DFT results

Sc grain-boundary diffusion in fcc Rh along the Σ5 (310)[001] symmetric tilt boundary was studied in r2SCAN (remark: this method missed its lab check), where its E_segr vs the solute in its ground-state site in bulk Rh (<0 = bound) equals -0.77 eV.

Within LDA on r²SCAN+rVV10 geometries, a free-standing (101) slab of polar orthorhombic (Pca21) Hf₀.₅Zr₀.₅O₂ with 8 cation layers (c-axis polarization, plane-by-plane Hf/Zr alternation, 1×2 surface supercell, 1 extra O²⁻ on the positive surface and as many missing from the negative surface per 74 Å²) (remark: not checked against measurements) is found to have a surface energy per unit area (mean of both faces) of 1.95 J/m^2, a relative energy ΔE referenced to monoclinic P21/c bulk of 602.0 meV per cation, a polymorph energy of the bulk from which the slab was cut, measured from the monoclinic (P21/c) bulk of 43.3 meV per cation and a vacuum-level shift on going from the negatively to the positively polarised face of 0.61 eV.

A Cl substitutional on O paired with an Y substitutional on Al in α-Al₂O₃ (charge +2, spin 1/2, about C1 symmetry, nucleus: Al with 5 O at 1.78 to 2.02 Å, 2.37 Å from the atom with the most spin) was studied in PBEsol on HSE06 geometries, where its ²⁷Al C_Q equals -7.95 MHz and its local spin population from Voronoi analysis equals -0.001 electrons.

4% biaxially tensile-strained free-standing ML 2H-MoS₂ containing one F_S defect was studied in r²SCAN+rVV10 + SOC (remark: such values missed their lab check), where its (+/0) level relative to the valence band maximum equals 0.29 eV, its (+/0) level's depth below the conduction band minimum equals 0.59 eV and its CTL (+1/0) w.r.t. vacuum equals -5.61 eV.